Simulation summary

[r2SCAN] chalcopyrite silver gallium disulfide [I4̄2d, no. 122], (110) surface, film thickness 4.1 Å: valence band maximum below the vacuum level = 6.53 eV
[HSE06@PBE] orthorhombic ordered Ge₀.₅Sn₀.₅O₂ [Cmmm, no. 65], (010) surface, film thickness 13.1 Å: valence band maximum below the vacuum level = 8.79 eV
[PBEsol] germanium (Ge), (001) surface, hydrogen-terminated film, 7.1 Å thick: valence band maximum below the vacuum level = 4.93 eV
[vdW-DF-cx] BP, (110) film, about 10 Å thick: valence band maximum below the vacuum level = 5.52 eV
[LDA] tetragonal ordered Sn₀.₅Si₀.₅O₂ [I4̄, no. 82], (100) surface, film thickness 7.9 Å: valence band maximum below the vacuum level = 8.76 eV
[r2SCAN] orthorhombic aluminum(III) oxide (Al₂O₃) [Pnnm, no. 58], (010) surface, film thickness 19.4 Å: valence band maximum below the vacuum level = 7.83 eV
[r2SCAN] beta-trigermanium tetranitride [P6₃/m, no. 176], (0001) surface, film thickness 4.6 Å: valence band maximum below the vacuum level = 6.32 eV
[PBE] trigonal ordered Mg₀.₅Cd₀.₂₅Zn₀.₂₅O [P3m1, no. 156], (112̄0) surface, film thickness 6.6 Å: valence band maximum below the vacuum level = 5.68 eV
[HSE06@PBE] gamma-tin difluoride, (001) surface, film thickness 10.3 Å: valence band maximum below the vacuum level = 6.22 eV
[PBE] trigonal Ga₂AlAs₃ [P3m1, no. 156], (112̄0) surface, film thickness 4.1 Å: valence band maximum below the vacuum level = 5.38 eV
[LDA] orthorhombic dicadmium stannate (Cd₂SnO₄) [Pbam, no. 55], (010) surface, film thickness 14.9 Å: valence band maximum below the vacuum level = 6.27 eV
[WC] orthorhombic ordered Ge₀.₅Si₀.₅O₂ [Cmmm, no. 65], (100) surface, film thickness 9.2 Å: valence band maximum below the vacuum level = 7.76 eV
[PBE] germanium(II) sulfide (GeS), isolated sheet: valence band maximum below the vacuum level = 4.97 eV
[PBEsol] tetragonal ordered Ca₀.₅Sr₀.₅O₂ [I422, no. 97], (100) surface, film thickness 4.9 Å: valence band maximum below the vacuum level = 4.06 eV
[MS2] gallium monoarsenide (GaAs), (110) slab, t ≈ 8 Å, outermost As atoms replaced with Sb: valence band maximum below the vacuum level = 4.56 eV
[PBE] tetragonal KLaHf₂O₆ [I4̄2m, no. 121], (100) surface, film thickness 8.5 Å: valence band maximum below the vacuum level = 5.61 eV